At the r2SCAN+U level, Ba11Fe6O38As8 in R-3m, #166 shows a net moment of 0.00 μB/atom.